Computed values

1. Y₃InSe₅ in No. 10: r²SCAN+rVV10 theoretical density 5.05 g/cm3, formation energy ΔE_cp relative to the most competing phases 59 meV per atom, cohesive energy E_c 5.08 eV/atom
2. LiTaO₃ in No. 2: DFT (r2SCAN) theoretical energy gap 4.6 eV [experimental value: LiTaO3 (R3c): band gap = 4.7 eV]
3. RbLaSi2Te2O12 in C2: hybrid DFT (HSE06) theoretical energy gap 4.5 eV
4. Ca7Cu17O24 in Pmm2: r²SCAN+U theoretical energy gap 1.6 eV